Computed values

We ran evGW0 on ordered MgSe0.5S1.5 (P2_1, monoclinic) and found that its calculated energy gap is 4.02 eV.
When garnet-type Ga3Sc2Dy3O12 is calculated with DFT (r2SCAN), the E_form is -3.28 eV/atom.
When the TiScC2(01-12) surface (R-3m, rhombohedral) is calculated with DFT (r2SCAN) (remark: on the ScTi side of (01−12), next to Sc and Ti), the ΔE‡_diss(NH3*, r²SCAN) is 0.32 eV and the r2SCAN energy of NH3 fragments coadsorbed on neighboring sites is -3.29 eV.
We ran DFT (r2SCAN) on ZrTaPd6 (P63/mmc) and found that its modulus of rigidity is 89 GPa and its Young modulus is 234 GPa.
When BeGe2B2O8 (I4_1/acd, tetragonal) is calculated with DFT (r2SCAN), the self-trapping energy EST of a hole is 0.58 eV and the depth of the hole polaron level is 1.78 eV.
When Pd5Ra (P6/mmm, hexagonal) is calculated with DFT (r2SCAN), the calculated density is 10.59 g/cm3, the energy above the convex hull of competing phases is -17 meV/atom, the cohesive energy (E_coh) is 3.96 eV/atom and the N(EF) is 0.94 per eV per atom.
We ran DFT (r2SCAN) on Pd2CuAg (P4/mmm) and found that its E_form is -0.08 eV/atom.
When FeDySi (P4/nmm, tetragonal) is calculated with DFT (r2SCAN), the K0 is 95 GPa.
We ran hybrid DFT (HSE06) on Ti4Zn3CaO12 (Im-3, cubic) and found that its calculated energy gap is 3.62 eV.
When the (310) surface of VMo2Si6 (Immm) is calculated with DFT (r2SCAN), the surface energy γ is 2.22 J/m^2.
When Cs (Im-3m) (no spin) is calculated with r2SCAN+rVV10, the calculated density is 1.88 g/cm3, the cohesive energy (E_coh) is 0.78 eV/atom and the N(EF) is 1.203 per eV per atom. As measured, Cs (Im-3m) has a cohesive energy of 76 kJ/mol, or 0.788 eV per atom (enthalpy of atomization). As measured, Cs (bcc, Im-3m) has a density of 1.903 g/cm³ (293 K).
When Co13Mn8Sb8 (I-4m2, tetragonal) is calculated with DFT (r2SCAN), the K0 is 150 GPa.